We ran rev-vdW-DF2//r²SCAN+rVV10 on the reaction [C3H4F3S]* + MoO2Cl2 → Cl* + [C3H4F3S]MoO2Cl at a full inhibitor layer of CF3C2H4SH (bound by CF3C2H4SH + OH* → C3H4SF3* + H2O; 2.7 per nm²), less one molecule per cell, on amorphous Al2O3 with 7.2 OH per nm² (1.11 nm² cell) (remark: not checked against measurements; an unconfirmed saddle; one patch of a glass that a learned potential made; other bonds change too; the slab has a lower form) and found that its apparent barrier (transition state vs. separated reactants) is -0.90 eV and its ΔE‡ (from the adsorbed state) is 0.26 eV.
When a Ga atom (neighbours O at 1.87, 1.88, 1.92, 1.94 and 2.22 Å; nearest metal Ga at 2.81 Å; 2.31 Å from the defect) at an O vacancy (charge +2; the missing O was bonded to 3 Ga; nearest metals Ga at 2.2 Å, Ga at 2.3 Å, Ga at 2.7 Å, Ga at 3.3 Å and Ga at 3.8 Å) in a-Ga2O3 is calculated with LAK ΔSCF on r²SCAN geometries (remark: not checked against measurements; a learned potential made the glass; without the cell's charged background, about 0.2 eV higher per unit of positive charge), the Ga 2p XPS binding energy shift vs. the mean over Ga atoms in the defect-free film is 0.54 eV.
We ran CCSD(T)-corrected RPA+rSE//r²SCAN+rVV10 on HfCl4 adsorbed on silanol-terminated α-cristobalite SiO2(101), 4.9 single (non-geminal) silanols per nm² (0.61 intact molecules per nm²) (remark: not checked against measurements) and found that its adsorption energy E_ads (negative = exothermic) is -1.09 eV.
When antisite mixing between the sublattices of Pd-Al compound PdAl [#198] (long-range order parameter S = 0.00, with 1 fully ordered and 0 fully disordered) is calculated with GGA-PBEsol (remark: the lattice partly rebuilt itself on relaxing; a cell changed shape, which a film might not allow), the RMS atomic displacement from lattice sites is 1.25 Å and the largest principal strain against the perfect crystal at equal volume (in any cell, uncertain by up to 2 points) is 18.5 %.
When a freestanding (011)-oriented HfO2 thin film 8 cation layers thick, cut from the ferroelectric orthorhombic Pca2_1 phase (polar axis along c, N substituted for O on the positive face and F for O on the negative face, 1 of each per 37 Å² cell) is calculated with r²SCAN+rVV10 (remark: not checked against measurements), the average M–O_2c bond length on the positive polar face is 1.99 Å, the mean QTAIM charge of O with 2 nearest-neighbour cations at the polarisation's positive face is -1.28 e, the average M–O_3c bond length on the positive polar face is 2.12 Å and the mean QTAIM charge of O with 3 nearest-neighbour cations at the polarisation's positive face is -1.32 e.
We ran r²SCAN+rVV10 on the reaction Si-Si + H2O → Si-OH + H-Si of one molecule with one Si-Si bond in SiN:H (Si-rich, amorphous, H content 13 at.%, model Si52N56H16) (at one 2.6 Å bond picked for a low transition state, with the attacked Si bonded to 2 N and 2 Si, and the leaving Si to 1 N and 3 Si at angles of 109°, 112° and 126° to the bond, in the product) (remark: the glass is a bond-switching model) and found that its Si–Si distance between the attacked center and the leaving atom is 3.30 Å, its d(Si–O) between the attacked atom and the O from the molecule is 1.68 Å, its O(molecule)–H(transferred) distance is 2.17 Å and its distance of the transferred hydrogen atom from the leaving silicon atom is 1.48 Å.
We ran r²SCAN ΔSCF on r²SCAN+rVV10 geometries on a Hf atom (in H7HfIN3Si; bonded to 3 N, and to 4 N of the surface) of the adsorbed product of the step Hf-N-H* + SiH2I2 → Hf-N-SiH2I* + HI (earlier: HfCl4 binds at N-H and loses Cl as HCl, then NH3 replaces the grafted group's Cl with NH2, releasing HCl (three times)) on β-Si3N4(0001) surface with 6.0 NH2 and 6.0 NH groups per nm² (adsorbed at a surface density of 0.67 × 10¹⁴ per cm²) (remark: its lab check passed, but had no case like this; its calibration, in a metal, may not carry over; the product may have lower forms; less sure for a transition metal in a compound) and found that its Hf 4f7/2 binding energy (referenced to the vacuum level of the adsorbate-free surface, calibrated to one measured line) is 19.36 eV.
We ran r²SCAN on an In atom (bonded to 5 O; 3.35 Å from the defect) at an O vacancy holding one H (charge +1; as H on metal; the missing O was bonded to 3 In; nearest metals In at 2.0 Å, In at 2.3 Å, In at 2.5 Å, Zn at 3.6 Å and In at 3.7 Å) in a-InGaZnO (In:Ga:Zn = 3:1:2) (remark: not checked against measurements; a learned potential made the glass; without the cell's charged background, about 0.2 eV higher per unit of positive charge; with the core hole its sign may differ) and found that its In 1s binding energy shift in the initial-state approximation, relative to the In mean in the pristine film is 0.20 eV and its initial-state contribution to the In 1s binding energy shift, referenced to the same atom with no defect present is 0.21 eV.
When the reaction of adsorbed TiCl4 with adsorbed AlCl2 to give adsorbed AlCl3 and adsorbed TiCl3 on Al-terminated γ-TiAl(110) is calculated with RPBE//rev-vdW-DF2, the E_act vs. separately adsorbed reactants is 0.46 eV.
When the gas-phase dissociative ionization e⁻ + SnMe3(NHtBu) → SnMe3⁺ + NHtBu + 2 e⁻ is calculated with ωB97M-V//ωB97X-D3(BJ) (remark: not checked against measurements), the 0 K thermochemical threshold energy is 9.38 eV.
We ran r²SCAN+rVV10 on one Cl2 molecule in porous organosilicate glass (SiCOH) with two methyl groups to three Si (modelled as Si27C18O45H54) (at one cell's lowest site, centred 2.5 Å from the nearest atom of the undisturbed glass, closest contact Cl to H 2.86 Å, at rest) (remark: the glass is a bond-switching model; for the intact gas, which may also react with the glass) and found that its QTAIM charge of the molecule is 0.00 e, its intramolecular bond length is 1.991 Å, its max. glass-atom displacement is 0.46 Å and its ΔE_strain of the amorphous host is 0.02 eV.
We ran HSE on fluorine interstitial defect in amorphous In-Ga-Zn oxide of metal composition In:Ga:Zn = 1:1:4 (fluoride site at q = -1, bond lengths F–Zn 2.05 and 2.18 Å, F–In 2.14 Å, E_F at the CBM, referenced to ½F2) (remark: a learned potential made the glass; not checked against measurements; one site in one model; includes a lasting rearrangement of the glass) and found that its defect formation energy, q = -1 is -3.15 eV.
When H interstitial in amorphous In-Ga-O (In:Ga = 2:1) (180-atom model no. 1, E_F = E_CBM, chemical potential from ½H2) is calculated with HISS (remark: a learned potential made the glass; not checked against measurements), the minimum formation energy among the sites for charge +1 is -0.94 eV, the E_form at the most stable site (q = -1, hydride only for q = -1) is 0.69 eV and the E_form at the most stable site (OH beside 2 trapped e⁻, q = -1) is 0.00 eV.
When an isolated neutral V–Xe atom pair (μ < 0 if Xe is δ−, lowest-energy electronic solution found) is calculated with scalar-relativistic r²SCAN, the dipole moment at R = 2.2 Å is 1.17 D, the dipole moment at R = 2.4 Å is 1.78 D, the dipole moment at R = 2.6 Å is 2.04 D, the dipole moment at R = 2.8 Å is 1.99 D and the dipole moment at R = 3 Å is 1.76 D.
We ran r²SCAN+rVV10 on the reaction Si-CH3 + HCl → Si-Cl + CH4 of one molecule with one Si-CH3 bond in a-SiC:H with 42 at.% H (modeled as Si40C44H60) (at one 1.87 Å bond picked for a low transition state, with the attacked Si bonded to 1 H and 3 C, and the leaving C to 3 H and 1 Si at angles of 107°, 112° and 114° to the bond, with the molecule beside it, before it reacts) (remark: the glass is a bond-switching model) and found that its distance of the departing carbon atom from the attacked silicon atom is 1.88 Å, its d(Si–Cl) between the attacked atom and the Cl from the molecule is 3.36 Å, its Cl(molecule)–H(transferred) distance is 1.28 Å and its distance of the transferred hydrogen atom from the leaving carbon atom is 2.77 Å.
We ran scalar-relativistic LDA on an isolated neutral C–Lu atom pair (lowest-energy state found, classical scattering from the repulsive branch, as a function of c.m. collision energy) (remark: not checked against measurements) and found that its momentum-transfer cross section at 100 eV is 2.50 Å², its momentum-transfer cross section at 300 eV is 1.53 Å², its momentum-transfer cross section at 1000 eV is 0.764 Å² and its momentum-transfer cross section at 3000 eV is 0.358 Å².
We ran r²SCAN-D4//ωB97X-D3(BJ) on the ion-pair process e⁻ + TaCl5(NH3) → [TaCl5]⁻ + [NH3]⁺ + e⁻ (gas phase) (remark: not checked against measurements) and found that its 0 K thermochemical threshold energy is 8.75 eV.
We ran HSE on the O2 interstitial in amorphous InGaZnO4 with a low mass density of 5.24 g cm⁻³ (at a site next to a void, relaxing in charge state 0 to triplet O2 with one O not bonded to any metal and the other bonded to Zn at 2.40 Å, Fermi level at the CBM, relative to O2 gas) (remark: a learned potential made the glass; not checked against measurements, and a related check on crystals missed; without dispersion; one site in one model) and found that its defect formation energy, q = 0 is 0.20 eV, its defect formation energy, q = -1 is -0.36 eV and its defect formation energy, q = -2 is -0.55 eV.
We ran DD-PBE0 on r²SCAN geometries on an Na atom inserted into amorphous SrTiO3 (electron chemical potential at midgap) (remark: not checked against measurements; a learned potential made the glass) and found that its energetically favoured charge state is 1 e.
We ran r²SCAN+rVV10 on a loss peak (mostly the Ge-H stretch of GeH bonded to three Ge) in the infrared difference spectrum (after less before, reacting groups only, field normal to the surface, 20 cm-1 line width) of the step Ge-H* + SiMe3(NMe2) → Ge-NMe2* + SiHMe3 on Ge(100)-(2×1):H with one H bonded to each Ge of every dimer (computational cell 1.3 nm² in area) (remark: the product may have lower forms) and found that its vibrational frequency in the harmonic approximation is 2057 cm^-1.
We ran HSE on a defect pair of a vacancy on the C sublattice and an As atom occupying a Si lattice site in 4H-carborundum (4H polytype, charge +2, spin 1/2, on the hexagonal site of C and the hexagonal site of Si, about C3v symmetry, nucleus: Si with 3 C at 1.84 to 1.85 Å, 3.18 Å from the atom with the most spin, mean of 3 alike) (remark: the isotropic part lacks core polarization) and found that its ²⁹Si isotropic hyperfine coupling constant is -46.7 MHz and its anisotropic ²⁹Si hyperfine constant b (A∥ = a + 2b) is -12.2 MHz.
We ran harmonic transition-state theory on r²SCAN+rVV10//rev-vdW-DF2 on the reaction cyclo[CH(Si)CHCHCHCH]* → (Cp)* + Si* on Si/Ti-terminated C54-TiSi2(131) (axes a < b < c) (remark: the same calculation in rev-vdW-DF2 missed its lab check on barriers; the saddle is mainly another motion than the bond's breaking) and found that its 200 °C forward rate constant, log10(k/s⁻¹) is 10.6, its 300 °C forward rate constant, log10(k/s⁻¹) is 10.9, its 400 °C forward rate constant, log10(k/s⁻¹) is 11.1 and its lg(k_rev/s⁻¹) at 300 °C, site-normalised, unit coverages is 2.3.
We ran r²SCAN+rVV10//rev-vdW-DF2 on H atom transfer from adsorbed CNH to the Si-terminated NbSi2(10-12) surface, leaving CN* (remark: the same calculation in rev-vdW-DF2 missed its lab check; the surface itself rearranges) and found that its forward activation barrier from the adsorbed reactant is 1.46 eV.
We ran harmonic transition-state theory on r²SCAN+rVV10//rev-vdW-DF2 on the bond scission of adsorbed CF3C(O)CC(O)O that gives CF3C(O)CCO* and O* on copper (111) (remark: the same calculation in rev-vdW-DF2 missed its lab check on barriers) and found that its 200 °C forward rate constant, log10(k/s⁻¹) is 6.2, its 300 °C forward rate constant, log10(k/s⁻¹) is 7.4, its 400 °C forward rate constant, log10(k/s⁻¹) is 8.3 and its lg(k_rev/s⁻¹) at 300 °C, site-normalised, unit coverages is 8.9.
When the CH2CHC adsorbate on Mo(110) is calculated with rev-vdW-DF2 (remark: this method missed its lab check), the formation energy ΔE_f with respect to gaseous CH4 and H2 is 1.90 eV.
When Ru(cyclo[C(CH(CH3)2)CHCHC(CH2)CHCH])(chd) adsorbed on Ru(0001) (chd: 1,3-cyclohexadiene) is calculated with RPBE//rev-vdW-DF2 (remark: the same calculation in rev-vdW-DF2 missed its lab check), the E_f [reference phases: Ru(s), CH4(g), H2(g)] is 18.09 eV.
When the gas-phase reaction Ru(chd)(CO)2 + B(OH)(OSiH3)2 → RuH(OB(OSiH3)2)(chd)(CO)2 (second reactant: a molecular model of boron's hydroxyl; surface modeled: silica; chd: 1,3-cyclohexadiene) is calculated with PBE0-D3(BJ)//ωB97X-D3(BJ) (remark: not checked against measurements), the enthalpic barrier at 298 K from infinitely separated reactants along the singlet reaction path is 79.4 kJ/mol.
We ran scalar-relativistic PBE0 on an isolated pair of neutral Ag and Sb atoms (lowest electronic state found, spin-unrestricted) (remark: unlike r2SCAN's) and found that its N↑ − N↓ at 0.5 Å separation is 2.
We ran PBE0-D3(BJ)/SMD//B3LYP-D4 on Ge–H oxidation in Ge(SiH3)2F–H (SiGe cluster model) by H2O2(aq) (concerted oxidation pathway, an alternative to the lowest one located, 3 additional explicit waters, etchant concentration 1 mol/L) (remark: this method missed its lab check; ωB97M-V's barriers for Ge and SiGe are far above those from measured etch rates) and found that its activation free energy at 25 °C (largest rise from the reactants or any earlier minimum) is 129.8 kJ/mol.
When O vacancy in the vicinity of the a-InGaZnO4/a-Al2O3 interface (6.6 Å deep in the a-InGaZnO4 layer measured from interface 2, bonded to 2 Ga, 1 In and 1 Zn) is calculated with HSE (remark: one site in one model; shallow levels aren't counted; includes a wider rearrangement of the stack; a lower structure may be missing), the stable charge state at the a-InGaZnO4 VBM is 2 e and the charge state of lowest formation energy at the conduction band minimum of amorphous InGaZnO4 is 0.00 e.
We ran r²SCAN on polar orthorhombic (Pca21) HfO2 with N on 9.38% of the anion sites and compensating vacancies on 4.69% of the O sites (fully relaxed Hf32O55N6 supercell) (remark: not checked against measurements) and found that its mean high-frequency relative permittivity is 4.94.
When polar o-HfO2 with 6.25% of the cations replaced by Mg and 3.12% of the O sites left vacant as compensation (at zero stress, one Hf30Mg2O62 SQS realization, spatially uniform switching, roles of polar and spacer layers exchanged) is calculated with HSE06 on r²SCAN+rVV10 geometries (remark: not checked against measurements; may be too low, as this method's own top may lie elsewhere; another path to the same state is lower), the barrier height for polarization switching is 74.4 meV per formula unit.